DFT results

Q: What does r2SCAN give for a Ga atom (bonded to 4 O; 3.91 Å from the defect) at an O vacancy (charge +2; the missing O was bonded to 3 In and 1 Ga; nearest metals In at 2.1 Å, Ga at 2.3 Å, In at 2.5 Å, In at 3.0 Å and Ga at 3.3 Å) in non-crystalline InGaZnO4 (remark: such values missed their lab check; a learned potential made the glass; includes a lasting rearrangement of the glass)?
A: The C_Q (e²qQ/h) of ⁷¹Ga is 19.2 MHz and the asymmetry parameter η of the electric field gradient tensor is 0.43.